Computed values

Crystal, Case, Method, Remark, Height of Hf above the clean surface's top atoms [Å], Displacement of Hf from the lattice site [Å], Distance from Hf to the nearest Ti [Å], Distance from Hf to the nearest N [Å], Bader charge of Hf [e], Largest displacement of a host atom [Å]
Hf substituting for one N atom in the outermost layer of the TiN(100) surface, Hf relaxes off the site, rev-vdW-DF2, "metastable, as the impurity lies lower away from the site", 1.48, 1.48, 2.76, 3.36, -0.23, 0.14